the vapor-phase elimination of atomic Cl from WCl$_2$ to give WCl was studied in B2GP-PLYP-D3(BJ)//ωB97X-D3(BJ) (remark: not checked against measurements; a ground state's spin is unsure), where its bond cleavage energy at 0 K equals 4.59 eV.
Within r2SCAN-D4//ωB97X-D3(BJ), the gas-phase dissociation GaCl3(thf) → GaCl2(thf) + Cl (thf: tetrahydrofuran) (remark: not checked against measurements) is found to have a bond cleavage energy at 0 K of 4.44 eV.
the gas-phase dissociation SiMe3(nBu) → SiMe3 + nBu was studied in ωB97M-V//ωB97X-D3(BJ) (remark: not checked against measurements), where its bond cleavage energy at 0 K equals 3.89 eV.
Within ωB97M-V//ωB97X-D3(BJ), the gas-phase dissociation ReO3Me → ReO2Me + O (remark: not checked against measurements) is found to have a bond cleavage energy at 0 K of 6.35 eV.
the vapor-phase elimination of atomic O from CrOBr$_3$ to give CrBr$_3$ was studied in B2GP-PLYP-D3(BJ)//ωB97X-D3(BJ) (remark: not checked against measurements; spin-contaminated), where its bond cleavage energy at 0 K equals 4.06 eV.
the vapor-phase elimination of atomic F from SeO$_2$F to give SeO$_2$ was studied in B2GP-PLYP-D3(BJ)//ωB97X-D3(BJ) (remark: not checked against measurements), where its bond cleavage energy at 0 K equals 1.60 eV.
the gas-phase dissociation Ta(NtBu)(NH2)3 → Ta(NtBu)(NH2)2 + NH2 was studied in PBE0-D3(BJ)//ωB97X-D3(BJ) (remark: not checked against measurements), where its bond cleavage energy at 0 K equals 4.34 eV.
Within r2SCAN-D4//ωB97X-D3(BJ), the vapor-phase elimination of atomic F from TeF$_4$ to give TeF$_3$ (remark: not checked against measurements) is found to have a bond cleavage energy at 0 K of 4.38 eV.